r2SCAN+rVV10//rev-vdW-DF2 gives Mo(C6H6)(CO)3(ads) on O-precovered Mo(110) with an O areal density of 9.1 × 10^14 cm⁻² (cell cross-section 1.75 nm^2) (remark: the same calculation in rev-vdW-DF2 missed its lab check on clean surfaces) an adsorption energy E_ads (negative = bound) of -4.99 eV.
r2SCAN+rVV10//rev-vdW-DF2 gives (CH3)2NNH2 adsorbed on Ru(0001) precovered with 1.9 chd per nm² (1.59 nm² cell, chd: 1,3-cyclohexadiene) (remark: the same calculation in rev-vdW-DF2 missed its lab check on clean surfaces) an adsorption energy E_ads (negative = bound) of -1.37 eV.
r2SCAN+rVV10//rev-vdW-DF2 gives SiH3Cl adsorbed on the Br-precovered (6.5 nm⁻²), Si-terminated (112) surface of tetragonal MoSi2 (cell cross-section 1.24 nm^2) (remark: the same calculation in rev-vdW-DF2 missed its lab check on clean surfaces; the surface itself rearranges; the layer has a lower arrangement that the search missed) an adsorption energy E_ads (negative = bound) of -0.39 eV and a ΔE_ads relative to the clean surface (positive = weaker adsorption) of -0.04 eV.
RPBE//rev-vdW-DF2 gives Ru(Me-amd)2(CO)2 adsorbed on Al-terminated RuAl(100) precovered with 13.6 H per nm² (1.61 nm² cell, Me-amd: N,N'-dimethylacetamidinate) (remark: the same calculation in rev-vdW-DF2 missed its lab check on clean surfaces) an adsorption energy E_ads (negative = bound) of -0.91 eV and a ΔE_ads relative to the clean surface (positive = weaker adsorption) of -0.84 eV.
RPBE-D3//r2SCAN+rVV10 gives Cl2 adsorbed on fluorinated rutile SnO2(110), with 4.7 terminal F and 4.7 bridging F per nm² (coverage 0.78 per nm², intact) (remark: not checked against measurements; the gap nearly closes, so it's sensitive to the cell and method; depends on the slab's thickness) an adsorption energy (negative if bound) of -0.24 eV.
rev-vdW-DF2 predicts that TaBr5 adsorbed on Si-terminated TaSi2(10-12) precovered with 6.5 CH3 per nm² (1.53 nm² cell) (remark: this method missed its lab check on clean surfaces; the surface itself rearranges) has an adsorption energy E_ads (negative = bound) of -0.72 eV.
RPBE-D3//r2SCAN+rVV10 gives EtSH adsorbed on fluorinated wurtzite ZnO(0001), with 5.6 bridging F per nm² (coverage 0.92 per nm², intact) (remark: not checked against measurements; the slab has an unscreened polarization field; a bond of the surface opens) an adsorption energy (negative if bound) of -1.21 eV.
HSE06-D3//r2SCAN+rVV10 gives EtOH adsorbed on Si(111), with one F on each top Si atom (coverage 0.87 per nm², intact) (remark: not checked against measurements; an idealized termination) an adsorption energy (negative if bound) of -0.31 eV.
optB88-vdW//rev-vdW-DF2 gives Ir(C2H4)2(acac) adsorbed on Ir(211) precovered with 2.2 Si per nm² (1.82 nm² cell, acac: acetylacetonate) (remark: the same calculation in rev-vdW-DF2 missed its lab check on clean surfaces; an adsorbed state may be short-lived) an adsorption energy E_ads (negative = bound) of -3.62 eV.
rev-vdW-DF2 gives CO adsorbed on bare Ag(111) (coverage 0.87 per nm², intact) (remark: the same calculation in r2SCAN+rVV10 missed its lab check) an adsorption energy (negative if bound) of -0.29 eV.
RPBE-D3//r2SCAN+rVV10 gives WCl5 adsorbed on Si0.5Ge0.5(100)-(2×1), with one Cl on each dimer atom (coverage 0.82 per nm², intact) (remark: not checked against measurements; one random arrangement of the alloy) an adsorption energy (negative if bound) of -0.38 eV.
HSE06-D3//r2SCAN+rVV10 gives acetic acid adsorbed on bare β-Si3N4(10-10) (coverage 0.76 × 10¹⁴ cm⁻², molecular state) (remark: not checked against measurements; at best metastable, as a reacted form is lower in r2SCAN+rVV10; a bond of the surface opens) an adsorption energy (negative if bound) of -2.74 eV.
RPBE//rev-vdW-DF2 predicts that SiH4 adsorbed on Si-terminated NiSi2(111) precovered with 9.5 Cl per nm² (cell cross-section 1.15 nm^2) (remark: the same calculation in rev-vdW-DF2 missed its lab check on clean surfaces; the surface itself rearranges) has an adsorption energy E_ads (negative = bound) of 0.09 eV and a ΔE_ads relative to the clean surface (positive = weaker adsorption) of 0.00 eV.
rev-vdW-DF2 predicts that a single Cl atom bound to the Si-terminated tetragonal WSi2(112) slab already carrying 4.8 I adatoms per nm² (cell cross-section 1.24 nm^2) (remark: this method missed its lab check on clean surfaces; the surface itself rearranges; the layer rearranges into a higher form than its reference, and a lower one may exist) has an adsorption energy E_ads (negative = bound) of -2.84 eV and a ΔE_ads relative to the clean surface (positive = weaker adsorption) of 0.98 eV.
r2SCAN+rVV10//rev-vdW-DF2 gives RhCl(CO)2 adsorbed on Si-terminated MnP-type RhSi(011) (axes b < a < c) precovered with 7.6 CH3 per nm² (cell cross-section 1.58 nm^2) (remark: the same calculation in rev-vdW-DF2 missed its lab check on clean surfaces; the surface itself rearranges; the layer rearranges into a higher form than its reference, and a lower one may exist; the search may have missed a lower arrangement of the layer) an adsorption energy E_ads (negative = bound) of -2.15 eV.
r2SCAN+rVV10 gives HBr(ads) on bare monoclinic-phase WO3(001) (coverage 0.92 × 10¹⁴ cm⁻², molecular state) (remark: not checked against measurements; at best metastable, as a reacted form is lower in r2SCAN+rVV10) an adsorption energy (negative if bound) of -0.63 eV.